First-principles data

* bond-breaking step that turns adsorbed CO2 into adsorbed CO plus oxygen adatom on Si/Ti-terminated Ti5Si3(0001): rev-vdW-DF2 (remark: not checked against measurements; the program warned about an electronic state; an adsorbed atom has sunk below the surface) reaction energy at infinite separation of the adsorbed species -3.10 eV
* Ge vacancy with added 3 H near the interface of pseudomorphic Si0.5Ge0.5 on Si(001), 3.5 Å into the Si0.5Ge0.5 from interface 1: DFT-r2SCAN (remark: one site in one model; this method missed its lab check) d(Ge-H), q = -1 1.551 Å, harmonic Ge-H stretch wavenumber, charge state -1 1834 cm-1, anharmonic germanium-hydrogen stretching wavenumber, charge -1 1655 cm-1, harmonic ω(Ge-D) at charge state -1 1306 cm-1, anharmonically corrected Ge-D stretch wavenumber for charge state -1 1218 cm-1
* aqueous [Bi(C6H4O2)2]⁻ ion, distorted seesaw, singlet, ligand bound by 4 phenolic O; ligand, in any protonation state: catecholate: ωB97M-V/SMD//B3LYP-D4 with no outer waters partial charge on Bi from IAO population analysis 1.69 e, mean intrinsic atomic orbital charge per catecholate ligand -1.34 e
* amorphous indium gallium zinc oxide with an atomic ratio of In:Ga:Zn = 5:1:6, O atom (bonded to 1 In, 1 Ga and 2 Zn at 1.84 to 2.11 Å), defect-free, quenched sample 5: LAK on r²SCAN geometries (remark: such values missed their lab check; a learned potential made the glass) ¹⁷O quadrupolar coupling constant C_Q 2.37 MHz
* Ir(cod)(a) + O(a) → Ir(a) + cyclo[CH(O)CH2CH2CHCHCH2CH2CH](a) on the Ir(100) facet, cod: 1,5-cyclooctadiene: harmonic transition-state theory on RPBE//rev-vdW-DF2 (remark: only an estimate, as no saddle converged) log10 of the forward rate coefficient in s⁻¹ per surface site at 200 °C, for unit coverages of the reactants -17.5, log10 of the forward rate coefficient in s⁻¹ per surface site at 300 °C, for unit coverages of the reactants -12.4, log10 of the forward rate coefficient in s⁻¹ per surface site at 400 °C, for unit coverages of the reactants -8.7, base-10 logarithm of the per-site reverse rate constant in s⁻¹ at 300 °C and unit coverages 4.9
* β-Si3N4(0001) with a mixed termination of 6.0 NH2 nm⁻² and 6.0 NH nm⁻², etch step (*N)SiF3 + Cl2(g) → *NCl + SiClF3(g) (Cl2 breaking the last Si-N back bond; once the site has reacted with 2 HF; the site also has a dative bond), 1.50 nm² cell: HSE06-D3(BJ)//r²SCAN+rVV10 with a ωB97M-V cluster correction (remark: not checked against measurements; other bonds change too; the reference surface relaxed to a lower form) energy of the separated products relative to the separated reactants 0.08 eV
* wurtzite BeO (P6_3mc, #186), F_O–F_O complex, charge -2, atom: F with 2 Be at 1.52 to 1.68 Å, part of the defect: r²SCAN ΔSCF (remark: such values missed their lab check, which had only other elements) F 1s core-level binding energy shift relative to substitutional F on the O site in charge state +1 -4.54 eV, F 1s BE shift due to initial-state effects, relative to the F-on-O defect at q = +1 -4.81 eV, core-hole screening contribution to the F 1s binding-energy shift with respect to substitutional F_O with charge +1 0.27 eV
* H3PO4-mediated Si–O bond scission in the SiO2 model cluster Si(OH)3-OSiH3 in water, 6 further explicit waters, etchant at 1 mol/L, associative path: ωB97M-V/SMD//B3LYP-D4 (remark: this method missed its lab check) electronic energy of the pre-reaction complex with respect to the separated reactants -53.5 kJ/mol, electronic energy of the first saddle point (Si–O bond formation) measured from the separated reactants -25.0 kJ/mol, electronic energy of the first intermediate (adduct) relative to the separated reactants -33.8 kJ/mol, TS2 electronic energy (H transfer, vs. free reactants) -17.9 kJ/mol, electronic energy of the third transition state (Si–O bond breaking) with respect to the separated reactants -3.0 kJ/mol, electronic energy of the product complex relative to the isolated reactants -44.8 kJ/mol
* oxygen interstitial in the subsurface region of Al3Ti(110) (Al-terminated), the most weakly bound atom of an adsorbed layer of 5.7 O atoms/nm² (4 per cell), with the others left on the surface, most stable site 2.15 to 5 Å deep: rev-vdW-DF2 vertical position of O above the clean surface's outermost atoms -3.84 Å, r(O–nearest Al) 1.82 Å, r(O–nearest Ti) 1.97 Å, distance d_O–O to the nearest neighbouring O of the overlayer 4.83 Å, q_Bader(O) -1.75 e
* amorphous InGaO_x (In/Ga = 1/2), Ga atom (bonded to 6 O at 1.92 to 2.16 Å), defect-free, quenched sample 8: r²SCAN with semicore states (remark: such values missed their lab check; a learned potential made the glass) ⁷¹Ga quadrupole coupling constant (C_Q) 17.6 MHz
* the transition state of the gas-phase ligand exchange RuCl4 + AlI3 → RuCl3I + AlClI2, singlet path, step 2 of 2: ωB97X-D3(BJ) unsigned imaginary frequency ν_i 28 cm-1, Σq_Hirshfeld (atoms of reactant 1) -0.04 e
* interstitial W atom in a-SiOₓ (x = 1.5), charge +3, Fermi level at mid-gap, mean over cells' lowest sites: r²SCAN+rVV10 on r²SCAN geometries (remark: not checked against measurements; the glass is a bond-switching model; the glass settled further in some cells; charge or spin leaves the guest in some cells) E_sol vs. bulk W 9.62 eV, solution energy with a gas-phase W atom as reference 1.27 eV
* GaN, Fe_Ga–Li_i complex, charge 0, spin 2, about Cs symmetry, nucleus: Ga with 4 N at 1.91 to 1.96 Å, 3.15 Å from the atom with the most spin, mean of 2 alike: DFT-HSE06 (remark: the isotropic part lacks core polarization) ⁶⁹Ga principal hyperfine coupling constant (smallest in magnitude) 8.99 MHz, middle principal value of A(⁶⁹Ga) by magnitude 9.77 MHz, largest-magnitude principal value of the ⁶⁹Ga hyperfine tensor 12.2 MHz
* monoclinic HfO2, C_O–Si_Hf complex, on the O site with 3 Hf neighbours at a mean 2.08 Å, net spin 1 μB at charge +3 and 0 μB at charge +2: HISS + one-dimensional multiphonon theory with HSE06 coupling (remark: it has rearranged away from the named sites; other routes probably dominate; such values missed their lab check badly, and real capture can be far faster) σ_n(T = 300 K) for direct multiphonon capture of an electron at a defect of charge +3 3.3e-19 cm²
* gas-phase dissociative ionization e⁻ + WCl5(NHtBu) → WCl4(NHtBu)⁺ + Cl + 2 e⁻: B2GP-PLYP-D3(BJ)//ωB97X-D3(BJ) (remark: not checked against measurements) 0 K thermochemical threshold energy 9.89 eV
* AlN, Ca_Al–Zr_Al complex, charge +1, spin 1/2, about C1 symmetry, nucleus: N with 4 Al at 1.85 to 1.90 Å, 2.76 Å from the atom with the most spin: r²SCAN on HSE06 geometries e²Qq/h (¹⁴N) -0.09 MHz, Voronoi spin population of the atom 0.072 electrons
* Ru (P6_3/mmc, #194), adsorbed atomic Br on the (0001) surface, unreconstructed, with the B step (close-packed, with a triangular microfacet), on the vicinal (01-19) surface with terraces 10.5 Å wide on average, between A and B steps in turn, one Br per 8.1 Å of step, with Br at the step, in an fcc hollow, bonded to 2 Ru of the step's edge and 1 Ru of the terrace: DFT-PBEsol (remark: converged only to about 0.04 eV) ΔΦ relative to the clean surface -0.11 eV
* m-ZrO2, C_O–La_Zr complex, in its lowest form at each charge: DFT-r2SCAN (remark: not checked against measurements) Ω_rel for q = +3 with E_F at the valence-band maximum 9.4 Å³, relaxation volume ΔV_rel of the +3 charge state, Fermi energy at the conduction band edge 9.7 Å³, change in formation energy per unit tensile biaxial strain in the (001) plane for charge state +3 with the Fermi level at the valence band maximum -264 meV/%, first derivative of the defect formation energy with respect to tensile strain, [100] uniaxial stress, q = +3, Fermi level pinned at the top of the valence band 30 meV/%
* bilayer of GaSe-type Ga2SSe (S-Ga-Ga-Se from the bottom) on PtSe2 in AbC CaaC stacking, sites lettered from the bottom, anions in capitals, strained to a common lattice: rev-vdW-DF2 (remark: not checked against measurements; sensitive to the choice of valence shells) energy relative to AbC AbbA stacking 80.65 meV per unit cell, vdW gap d_vdW (atomic plane to atomic plane) 3.756 Å
* Mo-doped Σ3 (112)[1-10] symmetric tilt grain boundary of fcc Cu, substituting for Cu 2.5 Å from the boundary plane, one solute atom per 0.63 nm²: DFT-r2SCAN (remark: this method missed its lab check) energy change on moving the solute from a substitutional site in bulk Cu to the segregation site 0.01 eV
* amorphous InZnO_x (In/Zn = 5/1), O atom (bonded to 3 In and 2 Zn; 3.41 Å from the defect) at interstitial H (charge +1; as a hydroxyl; nearest metals Zn at 2.4 Å, In at 2.7 Å, In at 2.8 Å, In at 3.0 Å and In at 3.5 Å): LAK on r²SCAN geometries (remark: such values missed their lab check; a learned potential made the glass) ¹⁷O quadrupolar coupling constant C_Q 1.68 MHz
* V2N (P-31m, #162), vacancy-mediated zinc diffusion, on V's site, paired with a vacancy of V: DFT-r2SCAN (remark: a structure wasn't relaxed in its final electronic state) Q_B(Zn, TS) from Bader charge analysis 0.31 e, magnetic moment of Zn at the transition state 0 μ_B, relaxation volume at the saddle point 1.8 Å³, d_min(Zn-N) at the TS 2.09 Å, d_min(Zn-V) at the TS 2.66 Å
* F⁻-induced Ta–O bond scission in the Ta2O5 model cluster TaO(OH)2-OTaO(OH)2 in water, 4 further explicit waters, etchant at 1 mol/L, a path on which the metal first binds the new group: LC-ωPBE-D3(BJ)/SMD//B3LYP-D4 (remark: this method missed its lab check; the metal has fewer neighbors than in many solids, so may react far more easily than its film; the metal may hold too few waters; ωB97M-V's barriers on metals are below measured ones; forms with a further bridge, which can be much lower, were left out) ΔG‡ at 25 °C (maximum rise in G from the reactants or any prior minimum) 58.9 kJ/mol, log10 of the Eyring rate constant per bond (s⁻¹) at 25 °C and 1 M etchant 2.5
* amorphous In-Ga-Zn oxide (In:Ga:Zn = 2:1:3), O atom (bonded to 3 In and 1 Zn; 3.43 Å from the defect) at an O vacancy (charge +2; the missing O was bonded to 1 Ga and 2 Zn; nearest metals Zn at 2.0 Å, Ga at 2.4 Å, Zn at 2.7 Å, Zn at 2.8 Å and Ga at 3.3 Å): LAK on r²SCAN geometries (remark: such values missed their lab check; a learned potential made the glass; includes a lasting rearrangement of the glass) ¹⁷O quadrupolar coupling constant C_Q 3.98 MHz